r2SCAN meta-GGA predicts that ordered Rb0.5K0.5HI2 (I422) (under uniaxial strain of +3% in the [100] direction, other dimensions fixed) has a calculated band gap of 4.25 eV. HSE06 hybrid DFT gives MgLiCuSnSTe3 (P1) a calculated band gap of 1.44 eV. r2SCAN meta-GGA predicts that Fe11Si5 (Pm-3m) has a calculated band gap of 0.00 eV. SCAN predicts that CaMg2Ir (Cmcm) has a calculated band gap of 0.00 eV.